Calculations on the Ga4Mn (110) surface (Im-3m) (slab: large) with RPBE yield a *COOH adsorption energy ΔE from RPBE of -0.97 eV, a *HCOO adsorption energy ΔE from RPBE of -1.89 eV and an E_ads(COOH) − E_ads(HCOO) (RPBE) of 0.914 eV.
With RPBE, we obtain for the (0001) surface of Re3Co (P63/mmc) a *COOH adsorption energy ΔE from RPBE of -1.20 eV, a *HCOO adsorption energy ΔE from RPBE of -1.63 eV and an E_ads(COOH) − E_ads(HCOO) (RPBE) of 0.429 eV.
With RPBE, we obtain for the (100) surface plane of ullmannite (NiSbS) (slab: large) a *COOH adsorption energy ΔE from RPBE of 0.16 eV, a *HCOO adsorption energy ΔE from RPBE of -0.32 eV and an E_ads(COOH) − E_ads(HCOO) (RPBE) of 0.481 eV.
Calculations on the SnCoMn2 (112) surface (Imm2) with RPBE (remark: relaxed again to an a axis 9% longer than its try's) yield a *COOH adsorption energy ΔE from RPBE of -0.78 eV, a *HCOO adsorption energy ΔE from RPBE of -1.39 eV and an E_ads(COOH) − E_ads(HCOO) (RPBE) of 0.61 eV.
Calculations on the Cr2AgTe4 (100) surface (Fd-3m) (slab: large) with RPBE yield a *COOH adsorption energy ΔE from RPBE of 0.30 eV, a *HCOO adsorption energy ΔE from RPBE of -0.59 eV and an E_ads(COOH) − E_ads(HCOO) (RPBE) of 0.89 eV.
With RPBE, we obtain for the kagome Sn2Fe3 (0001) surface a *COOH adsorption energy ΔE from RPBE of -0.33 eV, a *HCOO adsorption energy ΔE from RPBE of -0.97 eV and an E_ads(COOH) − E_ads(HCOO) (RPBE) of 0.635 eV.
With RPBE, we obtain for Sn2Pd3Sb (Cmcm) a *COOH adsorption energy ΔE from RPBE of 0.05 eV.
Calculations on the AgAs2 (010) surface (C2/c) with RPBE (remark: relaxed again to a volume 8% larger than its try's) yield a *COOH adsorption energy ΔE from RPBE of -0.10 eV, a *HCOO adsorption energy ΔE from RPBE of -0.22 eV and an E_ads(COOH) − E_ads(HCOO) (RPBE) of 0.122 eV.
With RPBE, we obtain for the Cu2Te3 (001) surface (C2/m) a *COOH adsorption energy ΔE from RPBE of 0.10 eV, a *HCOO adsorption energy ΔE from RPBE of 0.08 eV and an E_ads(COOH) − E_ads(HCOO) (RPBE) of 0.026 eV.
With RPBE, we obtain for the (100) surface of Co3O4 (Fd-3m) a *COOH adsorption energy ΔE from RPBE of -0.94 eV, a *HCOO adsorption energy ΔE from RPBE of -1.24 eV and an E_ads(COOH) − E_ads(HCOO) (RPBE) of 0.308 eV.
With RPBE, we obtain for the CuAl2-type Sn2Fe (101) surface a *COOH adsorption energy ΔE from RPBE of -0.18 eV, a *HCOO adsorption energy ΔE from RPBE of -0.81 eV and an E_ads(COOH) − E_ads(HCOO) (RPBE) of 0.634 eV.
Calculations on Ni6Zr2Si (C2/m) with RPBE yield a *COOH adsorption energy ΔE from RPBE of -1.87 eV, a *HCOO adsorption energy ΔE from RPBE of -2.51 eV and an E_ads(COOH) − E_ads(HCOO) (RPBE) of 0.636 eV.
Calculations on the Sn7Fe3 (100) surface (Im-3m) with RPBE (remark: relaxed again into space group I4/mmm) yield a *COOH adsorption energy ΔE from RPBE of -0.42 eV, a *HCOO adsorption energy ΔE from RPBE of -1.08 eV and an E_ads(COOH) − E_ads(HCOO) (RPBE) of 0.653 eV.